Q: What does r²SCAN give for monoclinic Y3Ca2H13 (C2/m)?
A: The net magnetic moment is 0.00 μB/atom.